{"compound": "ZB AlN containing 8.33% lithium and 8.33% tantalum (cation basis)", "system": "stress-free, one quasi-random Al40Li4Ta4N48 cell", "method": "r2SCAN+rVV10", "remark": "not checked against measurements", "E − Ewz [meV per formula unit]": 12.7}
{"compound": "AlN in the NaCl (B1) structure containing 4.17% beryllium and 4.17% tin on the metal sites", "system": "stress-free, one quasi-random Al44Be2Sn2N48 cell", "method": "r²SCAN", "remark": "the same calculation in r2SCAN+rVV10 missed its lab check", "E − Ewz [meV per formula unit]": 393.6}
{"compound": "ZB AlN containing 12.5% magnesium and 12.5% zirconium (cation basis)", "system": "stress-free, one quasi-random Al36Mg6Zr6N48 cell", "method": "r2SCAN+rVV10", "remark": "not checked against measurements", "E − Ewz [meV per formula unit]": 38.1}
{"compound": "ZB GaN containing 8.33% calcium and 4.17% niobium (cation basis)", "system": "stress-free, one quasi-random Ga42Ca4Nb2N48 cell", "method": "r²SCAN", "remark": "not checked against measurements", "E − Ewz [meV per formula unit]": 67.5}
{"compound": "zinc blende BeO with Zn on 33.3% of the cation sites", "system": "stress-free, one quasi-random Be32Zn16O48 cell", "method": "HSE06 on r2SCAN+rVV10 geometries", "remark": "not checked against measurements", "E − Ewz [meV per formula unit]": 3.0}
{"compound": "silicon-doped rocksalt Zn0.67Mg0.33O, dopant site fraction 2.08%, compensating cation-vacancy site fraction 2.08%", "system": "stress-free, one quasi-random Zn30Mg16SiO48 cell", "method": "PBEsol", "remark": "the same calculation in r2SCAN+rVV10 missed its lab check", "E − Ewz [meV per formula unit]": 42.4}
{"compound": "zb-BeO:Zn with Zn on 8.33% of cation sites", "system": "stress-free, one quasi-random Be44Zn4O48 cell", "method": "PBEsol", "remark": "not checked against measurements", "E − Ewz [meV per formula unit]": 8.9}
{"compound": "GaN in the NaCl (B1) structure containing 4.17% beryllium and 4.17% silicon on the metal sites", "system": "stress-free, one quasi-random Ga44Be2Si2N48 cell", "method": "PBEsol", "remark": "the same calculation in r2SCAN+rVV10 missed its lab check", "E − Ewz [meV per formula unit]": 857.0}
{"compound": "(Sr, Ge) co-doped layered hexagonal GaN with 4.17% Sr and 4.17% Ge on the cation sites, layers held flat", "system": "stress-free, one quasi-random Ga44Sr2Ge2N48 cell", "method": "HSE06 on r2SCAN+rVV10 geometries", "remark": "not checked against measurements", "E − Ewz [meV per formula unit]": 482.6}
{"compound": "planar-constrained hexagonal h-ZnS with 16.7% of the cations replaced by Mg", "system": "stress-free, one quasi-random Zn40Mg8S48 cell", "method": "HSE06 on r2SCAN+rVV10 geometries", "remark": "not checked against measurements", "E − Ewz [meV per formula unit]": 291.9}
{"compound": "AlN in the NaCl (B1) structure containing 4.17% beryllium and 4.17% titanium on the metal sites", "system": "stress-free, one quasi-random Al44Be2Ti2N48 cell", "method": "r²SCAN", "remark": "the same calculation in r2SCAN+rVV10 missed its lab check", "E − Ewz [meV per formula unit]": 328.5}
{"compound": "zinc blende AlN with Zn on 4.17% of the cation sites and O on 4.17% of the anion sites", "system": "stress-free, one quasi-random Al46Zn2N46O2 cell", "method": "LDA", "remark": "not checked against measurements", "E − Ewz [meV per formula unit]": 40.6}